Simulation summary

NbW [Cmmm, No. 65], -0.75% strain applied along the [010] axis by optB88-vdW → volume 17.0 Å³/atom
Cu2Se [Cmcm] by r2SCAN → density 6.397 g/cm³, mean distance to the nearest neighbour 2.326 Å, lattice constant a 4.027 Å, lattice constant b 7.465 Å, lattice constant c 7.117 Å, mean distance from the Se site to its 5 nearest neighbours 2.361 Å; vs observed: Cu2Se (α, Fm-3m): density = 7.1 g/cm³
BiSbTe3 [R3m, No. 160] by r2SCAN → theoretical band gap 0.00 eV
orthorhombic tridymite (SiO2) [C2221], +2% biaxial strain in the (100) plane by PBE → mean electron mass 0.56 m_e; vs observed: SiO2 (amorphous): electron mass = 0.5 m_e (film, tunnelling effective mass, thermally grown thin oxide, Fowler-Nordheim tunnelling)